Q: What does LC-ωPBE-D3(BJ)/SMD//B3LYP-D4 give for the aqueous reaction HBr + AlCl2(SbH2)(H2O) → AlBrCl2(H2O) + SbH3 (undissociated molecules at 1 mol/L in pure water, no explicit solvent) (remark: checked against only a few measurements)?
A: The reaction free energy at 25 °C is -104.2 kJ mol⁻¹.

Q: What does transition-state theory on HSE06-D3(BJ)//r2SCAN+rVV10 with a ωB97M-V cluster correction give for the reaction Y-O-H* + InMe3 → Y-O-InMe2* + CH4 (next cycle's ligand exchange; following O-H* + YCp3 → O-Y(C5H5)2* + CpH and then O-Y(C5H5)2* + H2O → O-Y(C5H5)(OH)* + CpH and then O-Y(C5H5)(OH)* + H2O → O-Y(OH)2* + CpH; the grafted Y is bonded to three O and one OH of the surface) on hydroxylated α-cristobalite SiO2(101) (single silanols, 4.9 OH/nm²) (A_cell = 1.63 nm²) (remark: r2SCAN+rVV10 missed its lab check on barriers; a surface group had already gained or lost an atom, unlike in the equation; the reference surface relaxed to a lower form; the starting fragment isn't quite the equation's)?
A: The decadic logarithm of the rate of passage over the barrier (s⁻¹ per empty site) starting from gas at 1 Torr and 200 °C is -1.9, the decadic logarithm of the rate of passage over the barrier (s⁻¹ per empty site) starting from gas at 1 Torr and 300 °C is -1.6, the decadic logarithm of the rate of passage over the barrier (s⁻¹ per empty site) starting from gas at 1 Torr and 400 °C is -1.4, the log_10 k(100 °C) for barrier crossing by the adsorbed reactant (k in s⁻¹) is -5.3, the log_10 k(200 °C) for barrier crossing by the adsorbed reactant (k in s⁻¹) is -1.4 and the log_10 k(300 °C) for barrier crossing by the adsorbed reactant (k in s⁻¹) is 1.1.

Task: estimate the r2SCAN+rVV10//rev-vdW-DF2 result for the elementary step Al(CH3)F2* → Al(CH3)F* + F* on D0₂₃-type ZrAl3(110) with Al termination (remark: the same calculation in rev-vdW-DF2 missed its lab check).
Answer: activation energy (E_a) relative to the adsorbed reactant state 0.55 eV and E_a,app (from the gas-phase reactant) -1.72 eV

Task: estimate the harmonic transition-state theory on r2SCAN+rVV10//rev-vdW-DF2 result for SiH4* → SiH3* + H* on Mo(110) already carrying 6.2 × 10¹⁴ I adatoms/cm² (slab cell with a surface area of 1.12 nm²) (remark: the same calculation in rev-vdW-DF2 missed its lab check on clean surfaces' barriers; any barrier to entering the layer is left out; the saddle is mainly another motion than the bond's breaking).
Answer: decadic logarithm of the reactive sticking coefficient at 300 °C in the absence of blocking by the layer -1.7

Task: estimate the PBEsol on HSE06 geometries result for the Ga(Si)–Te(Si) complex in diamond cubic Si (charge state 0, total spin 1/2, approximate point group C3v) (remark: the cell is far too small for this state; sensitive to the k-mesh).
Answer: summed spin population Σρ(Ga) 0.02 electrons, summed spin population Σρ(Si) 0.96 electrons and summed spin population Σρ(Te) 0.03 electrons

Task: estimate the r2SCAN ΔSCF on r2SCAN+rVV10 geometries result for a surface Hf atom (bonded to 3 O and 4 F, and to I of the adsorbate; 2.3 Å below the adsorbate-free surface's top heavy atom) beside intact adsorbed HfI4 on fluorinated (-111) surface of monoclinic HfO2 with 18.3 F atoms per nm² (areal coverage of 0.76 per square nanometer) (remark: its lab check passed, but had no case like this; the surface is metastable, as it has a lower form; at best metastable, as a reacted form is lower; a bond of the surface opens; less sure, as electrons probably drifted into a level that the hole pulls down; less sure for a transition metal in a compound).
Answer: ΔBE(Hf 4f7/2) vs. the substrate peak 0.63 eV and Hf 4f7/2 XPS shift due to final-state effects, measured from the substrate's own peak -0.26 eV

Task: estimate the RPBE//rev-vdW-DF2 result for CF3C(O)CO* → CC(CF3)O* + O* on Ir(100).
Answer: activation energy (E_a) relative to the adsorbed reactant state 1.06 eV

Task: estimate the DLPNO-CCSD(T)/CBS//B3LYP-D4 plus ωB97M-V/SMD solvation result for the cleavage of the Si–O bond by aqueous HF2⁻ in the Si(OH)2F-OSiH3 cluster model of SiO2 (1 explicit waters beyond the reactants, c(etchant) = 1 mol/L, associative) (remark: this method missed its lab check; with so few waters the separated reactants lie too high, so the etchant seems too reactive).
Answer: Gibbs free energy of the reactant complex relative to the separated reactants at 25 °C 7.2 kJ mol⁻¹, ΔG of TS1 for Si-F bond formation at 25 °C with respect to the separate reactants 22.4 kJ mol⁻¹, free energy of the adduct intermediate relative to the isolated reactants at 25 °C 5.3 kJ mol⁻¹, Gibbs free energy of TS2 (Si–O bond cleavage with H transfer) relative to the separated reactants at 25 °C 34.0 kJ mol⁻¹ and Gibbs free energy of the product complex relative to the separated reactants at 25 °C -19.3 kJ mol⁻¹

Task: estimate the LAK + Landauer transport result for Ru substituting for Ti at the (113) twin boundary in C54 TiSi2 (2.79 solute atoms per nm², with a the shortest axis and c the longest) (remark: the same calculation in r2SCAN missed its lab check on pure metals' clean boundaries; the solute changed the boundary's structure; may not be converged).
Answer: segregation-induced change in GB specific resistance 0.74 fΩ m², resistance-area product 2.40 fΩ m², average probability of electron reflection 59.2 % and ballistic Landauer conductance per unit area 0.2467 ×10¹⁵ S/m²

Q: What does r2SCAN give for a S(C) center in cubic diamond (C) (spin state with total moment 0 μB for defect charge +2 and 1 μB for defect charge +1) (remark: such values missed their lab check)?
A: The E(q = +2, R_eq of q = +1) − E(q = +2, R_eq of q = +2) is 0.50 eV, the Huang-Rhys parameter for charge state +2, from the relaxed geometry of charge state +1 is 6.8, the effective phonon energy at charge +2, +2/+1 configuration coordinate is 74 meV, the E(q = +1, R_eq of q = +2) − E(q = +1, R_eq of q = +1) is 0.39 eV, the Huang-Rhys parameter for charge state +1, from the relaxed geometry of charge state +2 is 6.1 and the effective phonon energy at charge +1, +2/+1 configuration coordinate is 64 meV.

Q: What does HSE06 give for the Ag(Zn)–Li(i) complex in wurtzite ZnO (charge +1, spin 1/2, about Cs symmetry, nucleus: O with 3 Zn at 1.96 to 2.03 Å and 1 Ag at 2.04 Å, 2.04 Å from the atom with the most spin)?
A: The ¹⁷O Fermi contact term is -20.8 MHz, the anisotropic ¹⁷O hyperfine coupling constant b (A∥ = a + 2b) is -27.8 MHz, the eQV_zz/h at the ¹⁷O nucleus is -2.28 MHz, the η_EFG is 0.27, the net spin within the atom's Voronoi cell is 0.163 electrons and the s-orbital spin population in the atom's PAW sphere is 0.004 electrons.

Task: estimate the ωB97X-D3(BJ) result for gaseous CoFCl(tmeda)⁺ (quintet, cation of: chlorofluoro(tetramethylethylenediamine)cobalt).
Answer: Hirshfeld atomic spin population of chlorine 0.34 and Hirshfeld spin population on the tetramethylethylenediamine ligand 0.35